DFT results

Task: estimate the rev-vdW-DF2 result for an ordered monolayer of the alkyne C10H18 (C-H* + R-C≡CH → C-CH=CHR*, R = octyl) on fully H-terminated diamond (111), i.e. one H atop each top-layer C (packing density 3.65 molecules/nm², 1 per supercell) (remark: this kind of calculation missed its lab check; such tilts were far too large).
Answer: chain tilt with respect to the substrate normal 49 °

Q: What does rev-vdW-DF2 give for an ordered monolayer of the carboxylic acid C7HF5O2 (R-COOH → RCOO* + H*, R = pentafluorophenyl, H* on a surface anion) on bare (101) surface of anatase TiO2 (packing density 2.58 molecules/nm², 1 per supercell) (remark: this kind of calculation missed its lab check; such tilts were far too large)?
A: The chain tilt with respect to the substrate normal is 53 °.